Calculated properties

| crystal | system | method | remark | ¹⁷O C_Q [MHz] | asymmetry parameter η of the electric field gradient tensor |
|---|---|---|---|---|---|
| melt-quenched amorphous InGaZnO4 (quench rate 270 K/ps) | O atom (bonded to 1 In, 1 Ga and 1 Zn; 3.95 Å from the defect) at an O vacancy (charge +2; the missing O was bonded to 2 In and 2 Zn; nearest metals In at 2.2 Å, In at 2.4 Å, Zn at 2.7 Å, Zn at 2.9 Å and Zn at 3.1 Å) | r2SCAN | such values missed their lab check; a learned potential made the glass | 4.47 | 0.26 |